Computed values

* CrB-type YCo (Cmcm, No. 63): DFT (PBEsol) volume per atom 20 Å³/atom
* hexagonal CaAg₂Ga₃ (P6/mmm, No. 191): DFT (r2SCAN) density of electronic states g(E) within roughly 0.2 eV on either side of the Fermi level 0.253 states/eV per atom, isotropically averaged Drude plasma energy 6.389 eV, Drude plasma frequency for light polarized in the basal plane 6.348 eV, ħω_p,c 6.470 eV, orientationally averaged ρλ figure of merit 13.09 10⁻¹⁶ Ω m², product of resistivity and electron mean free path in the ab plane 13.26 10⁻¹⁶ Ω m²